Simulation summary

Q: What does DFT-r2SCAN give for an O atom (bonded to 3 Ga; 3.72 Å from the defect) at an O vacancy holding one H (charge +1; as H on metal; the missing O was bonded to 3 Ga; nearest metals Ga at 1.9 Å, Ga at 2.1 Å, Ga at 2.4 Å, Ga at 3.4 Å and Ga at 3.6 Å) in non-crystalline In-Ga oxide of metal composition In:Ga = 1:5 (remark: not checked against measurements; a learned potential made the glass; includes a lasting rearrangement of the glass; without the cell's charged background, about 0.2 eV higher per unit of positive charge; with the core hole its sign may differ)?
A: The ΔEB(O 1s, initial state) with respect to the pristine-film O average is 0.47 eV and the initial-state O 1s core-level binding energy shift relative to the same atom in the defect-free structure is -0.14 eV.

Task: estimate the optB88-vdW//rev-vdW-DF2 result for the reaction Co(Me-amd)* + O* → Co* + CH3NC(CH3)(O)NCH3* on Co(0001) (Me-amd: N,N'-dimethylacetamidinate) (remark: this method puts whole depositions too far uphill).
Answer: reaction energy at infinite separation of the adsorbed species 1.36 eV

Task: estimate the DFT-r2SCAN result for Ge on Si's site next to interstitial Li in α-quartz SiO2 (P3221) (charge -1, atom: Ge with 3 O at 1.86 to 1.94 Å, part of the defect).
Answer: ground-state partial charge on germanium from Bader analysis 1.36 e

Task: estimate the ωB97X-D3(BJ) result for the exit-channel complex of the gas-phase TaH(CH3)2Cl2 + AlH3 → TaH2(CH3)Cl2 + AlH2(CH3) ligand exchange (singlet).
Answer: S_rel (298 K, 1 bar, separated reactants as zero) -157.2 J/(mol K), r(Ta–Al) for the extra bond linking the two reactants 2.80 Å, Ta-Al Mayer bond order (extra bond between the reactants) 0.39, r(Ta–H) for the extra bond linking the two reactants 1.90 Å, Ta-H Mayer bond order (extra bond between the reactants) 0.50 and Hirshfeld charge of the first reactant fragment -0.10 e